Compound; System; Theory; Remark; ³⁵Cl NQCC [MHz]
baddeleyite (ZrO2); nearest-neighbor Cl_O–Sr_Zr pair, charge -2, spin 1/2, on the O site with 3 Zr at a mean 2.09 Å, about C1 symmetry, nucleus: Cl with 2 Zr at 2.45 to 2.49 Å, 2 O at 2.60 to 2.68 Å and 1 Sr at 2.74 Å, part of the defect, 2.49 Å from the atom with the most spin; PBEsol on HSE06 geometries; the sign means little, as η is near 1; -13.6